First-principles data

Calculations on the Zr-vacancy pair (ZrGa–VO) in monoclinic Ga2O3 (on the Ga site with 6 O neighbours at a mean 2.00 Å and the O site with 4 Ga neighbours at a mean 2.01 Å, net spin 1 μB at charge +2 and 0 μB at charge +1, in a metastable form at charge +2 and +1) with HSE06 + one-dimensional multiphonon theory (remark: one charge is never the lowest (negative U); the pair isn't bound at some charges; the host also self-traps holes; the repulsion is overstated; such values missed their lab check badly, and real capture can be far faster) yield a direct non-radiative multiphonon capture cross-section for holes at 300 K, defect initially in charge state +1 of 4.9e-24 cm², a direct non-radiative multiphonon capture cross-section for holes at 450 K, defect initially in charge state +1 of 9.4e-23 cm², a Cp (300 K, direct multiphonon capture, defect charge q = +1 before capture) of 2.9e-17 cm³/s and an activation energy of the hole capture cross section near 300 K for charge state +1 of 0.19 eV.
Calculations on As on the O site (AsO) in bixbyite In2O3 (net spin 0 μB at charge +3 and 1 μB at charge +2, in a metastable form at charge +3) with DD-r²SCAN + one-dimensional multiphonon theory with HSE06 coupling (remark: it has rearranged away from the named sites; a lower electronic state was found; one charge is never the lowest (negative U); one vibration describes it poorly; from an extrapolated curve; other routes probably dominate; such values missed their lab check badly, and real capture can be far faster) yield an electron capture cross-section σn at 300 K via direct multiphonon emission, defect charge q = +3 before capture of 3.1e-18 cm².
Calculations on C on Si's site next to F on C's site in 4H-SiC (P63mc) (on the hexagonal site of Si and the quasi-cubic site of C, net spin 0 μB at charge +3 and 1 μB at charge +2, in a metastable form at charge +3) with HSE06 + one-dimensional multiphonon theory (remark: the repulsion is overstated; such values missed their lab check badly, and real capture can be far faster) yield a direct non-radiative multiphonon capture cross-section for holes at 300 K, defect initially in charge state +2 of 5.2e-22 cm², a direct non-radiative multiphonon capture cross-section for holes at 150 K, defect initially in charge state +2 of 1.8e-23 cm², a direct non-radiative multiphonon capture cross-section for holes at 450 K, defect initially in charge state +2 of 3e-21 cm², a Cp (300 K, direct multiphonon capture, defect charge q = +2 before capture) of 4.8e-15 cm³/s and an activation energy of the hole capture cross section near 300 K for charge state +2 of 0.12 eV.
Calculations on Sb on the Hf site (SbHf) in HfZrO4 (No. 7) (net spin 1 μB at charge 0 and 0 μB at charge -1) with DD-r²SCAN + one-dimensional multiphonon theory with HSE06 coupling (remark: one charge is never the lowest (negative U); such values missed their lab check badly, and real capture can be far faster) yield an electron capture cross-section σn at 300 K via direct multiphonon emission, defect charge q = 0 before capture of 3.4e-22 cm².
With r²SCAN + one-dimensional multiphonon theory with HSE06 coupling, we obtain for Ga on Al's site next to interstitial H in alpha-Al2O3 (R-3c) (net spin 0 μB at charge +1 and 1 μB at charge 0, in a metastable form at charge +1) (remark: one charge is never the lowest (negative U); the carrier changes its orbital on the way; one vibration describes it poorly; from an extrapolated curve; other routes probably dominate; such values missed their lab check badly, and real capture can be far faster) an electron capture cross-section σn at 300 K via direct multiphonon emission, defect charge q = +1 before capture of 7.9e-19 cm².
With DD-r²SCAN + one-dimensional multiphonon theory with HSE06 coupling, we obtain for the Mn-vacancy pair (MnGa–VN) in GaN (net spin 3 μB at charge +2 and 4 μB at charge +1) (remark: from an extrapolated curve; such values missed their lab check badly, and real capture can be far faster) a direct non-radiative multiphonon capture cross-section for holes at 300 K, defect initially in charge state +1 of 1.1e-18 cm².
Calculations on the N-S pair (NSi–SSi) in Si (net spin 0 μB at charge +1 and 1 μB at charge 0) with r²SCAN + one-dimensional multiphonon theory with HSE06 coupling (remark: depends on the cell's size; other routes probably dominate; such values missed their lab check badly, and real capture can be far faster) yield an electron capture cross-section σn at 300 K via direct multiphonon emission, defect charge q = +1 before capture of 2.1e-14 cm².
With r²SCAN + one-dimensional multiphonon theory with HSE06 coupling, we obtain for the B-vacancy pair (BSi–VN) in beta-Si3N4 (on the N site with 3 Si neighbours at a mean 1.73 Å, net spin 0 μB at charge +2 and 1 μB at charge +1) (remark: one charge is never the lowest (negative U); the carrier changes its orbital on the way; such values missed their lab check badly, and real capture can be far faster) a direct non-radiative multiphonon capture cross-section for holes at 300 K, defect initially in charge state +1 of 7e-23 cm².
Calculations on the Mg-vacancy pair (MgZn–VIn) in InGaZnO4 (No. 10) (with its cations ordered, on the In site with 6 O neighbours at a mean 2.19 Å, net spin 2 μB at charge -1 and 1 μB at charge -2) with r²SCAN + one-dimensional multiphonon theory with HSE06 coupling (remark: the same atoms are lower as another defect; from an extrapolated curve; near or past the s-wave limit, so it only shows fast capture; such values missed their lab check badly, and real capture can be far faster) yield a direct non-radiative multiphonon capture cross-section for holes at 300 K, defect initially in charge state -2 of 1.6e-13 cm².
Calculations on Zn on Al's site next to interstitial H in wurtzite AlN (P63mc) (net spin 1 μB at charge -1 and 0 μB at charge -2) with r²SCAN + one-dimensional multiphonon theory with HSE06 coupling (remark: one charge is never the lowest (negative U); the pair isn't bound at some charges; such values missed their lab check badly, and real capture can be far faster) yield an electron capture cross-section σn at 300 K via direct multiphonon emission, defect charge q = -1 before capture of 2e-18 cm².
Calculations on In on Hf's site next to Lu on Hf's site in monoclinic HfO2 (P21/c) (net spin 1 μB at charge -1 and 0 μB at charge -2, in a metastable form at charge -2) with HSE06 + one-dimensional multiphonon theory (remark: one charge is never the lowest (negative U); the pair isn't bound at some charges; the host also self-traps holes; from an extrapolated curve; near or past the s-wave limit, so it only shows fast capture; such values missed their lab check badly, and real capture can be far faster) yield a direct non-radiative multiphonon capture cross-section for holes at 300 K, defect initially in charge state -2 of 3.7e-12 cm², a direct non-radiative multiphonon capture cross-section for holes at 150 K, defect initially in charge state -2 of 8.4e-12 cm², a direct non-radiative multiphonon capture cross-section for holes at 450 K, defect initially in charge state -2 of 2.2e-12 cm², a Cp (300 K, direct multiphonon capture, defect charge q = -2 before capture) of 2.5e-05 cm³/s and an activation energy of the hole capture cross section near 300 K for charge state -2 of -0.03 eV.